With r²SCAN+rVV10, we obtain for the intermetallic CoAu2CuSn4 (11-20) surface (P3m1, No. 156) (d_slab = 6.2 Å) (remark: doubtful: it includes the strain energy of another functional's geometry) an E_surf of 1.17 J/m². Calculations on the intermetallic RuRhCoAl3 (11-20) surface (P3m1, No. 156) (d_slab = 6.2 Å) with GGA-PBEsol yield an E_surf of 2.48 J/m². With HISS, we obtain for the (010) surface of Sc5Bi (Cmmm) (13.9 Å film) (remark: doubtful: it includes the strain energy of another functional's geometry) an E_surf of 1.49 J/m². With PET-OMat-S (machine-learned potential), we obtain for a (110) slab of cobalt gallium germanide Co4Ga3Ge (P4/mmm, No. 123) (d_slab = 10.0 Å) an E_surf of 1.07 J/m². Calculations on a (001) slab of rubidium strontium chloride RbSrCl3 (Pnma, No. 62) (d_slab = 3.8 Å) with GGA-PBEsol yield an E_surf of 0.27 J/m². With HSE, we obtain for the intermetallic BaMgAu2Zn2 (10-10) surface (P-3m1, No. 164) (d_slab = 3.9 Å) (remark: doubtful: it includes the strain energy of another functional's geometry) an E_surf of 0.88 J/m². With EAM (force field), we obtain for the intermetallic Fe2Pd8Au (100) surface (C2/m, No. 12) (d_slab = 13.2 Å) an E_surf of 1.80 J/m². Calculations on the (101) surface of CoCuSn4 (P4/mmm) (3.6 Å film) with HSE (remark: doubtful: it includes the strain energy of another functional's geometry) yield an E_surf of 0.42 J/m². Calculations on the Cu2ZnGeS2Se2 (110) surface (Pmn21, No. 31) (d_slab = 10.0 Å) with WC yield an E_surf of 0.34 J/m². Calculations on the intermetallic Sc2AgGa (110) surface (P4/mmm, No. 123) (d_slab = 11.7 Å) with SOGGA (remark: doubtful: it includes the strain energy of another functional's geometry) yield an E_surf of 1.42 J/m². With r²SCAN, we obtain for the Cu2SiSe3 (010) surface (Cc, No. 9) (d_slab = 17.4 Å) an E_surf of 0.39 J/m². With PET-OMat-S (machine-learned potential), we obtain for the (101) surface of Y2Au2Bi (P4/mbm) (10.3 Å film) an E_surf of 0.88 J/m². Calculations on the (110) surface of KCuH2 (C2/m) (16.6 Å film) with MACE-MPA-0 (machine-learned potential) yield an E_surf of 0.44 J/m². With GGA-PBEsol, we obtain for the CrB-type TaB (100) surface (d_slab = 8.2 Å) an E_surf of 4.50 J/m². Calculations on a (010) slab of manganese boride Mn2B (Fddd, No. 70) (d_slab = 5.3 Å) with PET-OMat-S (machine-learned potential) yield an E_surf of 2.96 J/m². With HSE, we obtain for the (010) surface of Ti2IrSi2 (C2/m) (3.9 Å film) (remark: doubtful: it includes the strain energy of another functional's geometry) an E_surf of 2.38 J/m².